DFT results

compound & space group & case & method & vacuum work function [eV] & experiment \\
\hline
YThN2 & R-3m & (10-14) facet & PBE & 1.79 & - \\
Cs2Lu6In9 & Cmmm & (001) facet & PBE & 1.36 & - \\
BaRu2P2 & I4/mmm & (001) facet & r2SCAN & 1.50 & - \\
CsNi2Cu2Se2 & Cmmm & (010) facet, non-spin-polarized & PBE & 1.20 & - \\
hcp Ru & P63/mmc & (0001) surface & PBE & 4.99 & work function = 5.52 eV (single crystal, (0001) face, photoemission) \\
NaLaPd2 & Fm-3m & (110) facet & r2SCAN & 2.82 & - \\
Y2Ir2Cd & Immm & (112) facet & r2SCAN & 3.60 & - \\
CsNaPd4P4 & Pmc21 & (100) surface & r2SCAN & 0.64 & - \\